DFT-r2SCAN run on AlZnAgCu (P4mm) finished: unscreened intraband plasma energy = 7.65 eV, lowest principal unscreened plasma frequency = 7.31 eV, first (lowest) plasmon energy = 12.83 eV, Q_LSP (−ε′/ε″) at 633 nm = 0.31, solar absorptance αs (opaque) = 28 %, T_lum (film thickness 10 nm) = 16 %
DFT-r2SCAN run on Ni16Ti7Sc6 (Fm-3m) finished: unscreened intraband plasma energy = 1.64 eV, first (lowest) plasmon energy = 13.81 eV, solar absorptance αs (opaque) = 42 %, T_lum (film thickness 10 nm) = 21 %, mean imaginary part of the interband dielectric function from 800 to 2500 nm = 51
DFT-r2SCAN run on Y2Mo2Si2C (C2/m) finished: unscreened intraband plasma energy = 2.40 eV, lowest principal unscreened plasma frequency = 2.06 eV, first (lowest) plasmon energy = 17.67 eV, solar absorptance αs (opaque) = 48 %, T_lum (film thickness 10 nm) = 23 %, width of the hyperbolic region = 0.00 eV
r2SCAN+rVV10 run on PaTh3Se4 (I4/mmm) finished: unscreened intraband plasma energy = 3.55 eV, lowest principal unscreened plasma frequency = 3.37 eV, first (lowest) plasmon energy = 13.41 eV, Q_LSP (−ε′/ε″) at 633 nm = 1.3, solar absorptance αs (opaque) = 35 %, T_lum (film thickness 10 nm) = 53 %